Formula  Symmetry  System  Functional  Elastic constant C44 [GPa]  Poisson's ratio (Hill average)  Longitudinal speed of sound in a polycrystal [km/s]  Transverse speed of sound in a polycrystal [km/s]  Elastic Debye temperature [K]
RhCd3Cu4  I4/mmm, no. 139  in the unit cell of RhAu3Cu4  MACE-MPA-0 (machine-learned potential)  82.32  0.367  4.542  2.082  285.6
MgBe3Te4  P-43m, no. 215  -  DFT-r2SCAN  35.12  0.271  4.457  2.500  281.9